First-principles data

Crystal; Case; Functional; Remark; Surface reaction energy ΔE, each adsorbate in its own cell [eV]
the reaction RuO3* → RuO2* + O* on Ru(10-15); -; RPBE//rev-vdW-DF2; this method puts whole depositions too far uphill; -1.06
CH3C(CH2)CH2* → TMM* + H* on the Mo(111) surface; tmm: trimethylenemethane; optB88-vdW//rev-vdW-DF2; not checked against measurements; -0.43